Computed values

Within PBEsol+DMFT, Ba2NiPtS6 (#225) (under 3 GPa pressure) is found to have a highest long-lived on-site d-electron moment in the paramagnetic (PM) phase of 0.099 μB, a largest instantaneous d-shell magnetic moment of 1.052 μB and a ratio of the quasiparticle effective mass to the band mass of 1.038. Ag2As2CuFeO8 (#81) was studied in PBEsol+DMFT, where its highest long-lived on-site d-electron moment in the paramagnetic (PM) phase equals 3.805 μB and its largest instantaneous d-shell magnetic moment equals 3.837 μB.